We ran PBEsol on Pd8In2Bi [P4/mmm] and found that its density of states within about 0.4 eV of the Fermi energy is 0.485 states/eV per atom.
We ran MGGAC on an O(Cl) center (site 3 of 3) in TiN3Cl3 [P-1] (with 16.7% oxygen) and found that its total magnetic moment per cell is 0.999 Bohr magnetons and its largest local spin magnetic moment μ_spin is 0.400 Bohr magnetons.
We ran r2SCAN-L on Ta4V2C3 [P3m1] and found that its density of states within about 0.4 eV of the Fermi energy is 0.394 states/eV per atom.
When a P(i)⁰ center in CaMgCu2P2 [P-3m1] (24-atom supercell, referenced to the pure elements) is calculated with BEEF-vdW, the defect formation enthalpy ΔHf is 1.92 eV.
We ran PBEsol on the strontium copper tungstate (100) surface [I4/m] (8.0 Å thick film) and found that its density of states within about 0.2 eV of the Fermi energy is 0.300 states/eV per atom, its spin polarization P close to the Fermi level is -31.00 % and its largest local spin magnetic moment μ_spin is 0.475 Bohr magnetons.
When undoped SiO2 (amorphous, fused silica) is measured, the band gap is 9.0 eV (298 K). When a Be(Si) center (site 2 of 2) in silicon dioxide [P212121] (with 6.25% beryllium) is calculated with DD-r2SCANH, the calculated largest energy gap near the Fermi level is 4.612 eV, the calculated HOMO-LUMO gap is 4.005 eV, the total magnetic moment per cell is 2 Bohr magnetons and the largest local spin magnetic moment μ_spin is 0.441 Bohr magnetons.
We ran LDA on ZrTaRu [I4mm] and found that its density of states within about 0.2 eV of the Fermi energy is 0.420 states/eV per atom and its average electron speed at the Fermi level is 5.548 10⁵ m/s.
We ran rev-vdW-DF2 on an I(Te) center in Nb2Te [P4/nmm] (1 out of 8) and found that its density of states within about 0.4 eV of the Fermi energy is 0.702 states/eV per atom.
When the AgAsO3 (11-20) surface [R-3] (9.8 Å thick film) is calculated with PBEsol, the EA is 5.36 eV.
When Ta5Cr [Cmmm] is calculated with PBEsol, the density of states within about 0.2 eV of the Fermi energy is 1.190 states/eV per atom, the G_VRH is 55.50 GPa, the Young's modulus (Voigt–Reuss–Hill average) is 153.1 GPa, the Hill-averaged Poisson ratio is 0.380, the longitudinal wave speed cL in a polycrystal is 4.237 km/s and the vt (polycrystal) is 1.867 km/s.
When a neutral Ga vacancy (12-fold site) in YNi4Ga6 [P-6m2] (33-atom cell) is calculated with HSE06, the density of states within about 0.4 eV of the Fermi energy is 0.321 states/eV per atom.
We ran HSE06 on the Rb2PdH4 (100) surface [P42/mnm] (8.7 Å thick film) and found that its ionization potential is 5.16 eV.
When a V(Nb)⁰ center (14-fold site) in TaNb2W2Mo [Amm2] (24-atom simulation cell) is calculated with r2SCAN, the average outward breathing displacement of the defect's nearest neighbours is -0.035 Å and the largest displacement of a host atom is 0.091 Å.
We ran N12 on Sr4O3 [P-43m] and found that its longitudinal wave speed cL in a polycrystal is 4.155 km/s, its vt (polycrystal) is 1.968 km/s and its ΘD (elastic) is 222.9 K.
We ran MS-B86bl on Zr8CuNiGa2 [P422] and found that its density of states within about 0.4 eV of the Fermi energy is 1.224 states/eV per atom.
We ran optB86b-vdW on MnPd6In [P4/mmm] and found that its density of states within about 0.4 eV of the Fermi energy is 0.856 states/eV per atom, its spin polarization P close to the Fermi level is 4.80 % and its largest local spin magnetic moment μ_spin is 3.794 Bohr magnetons.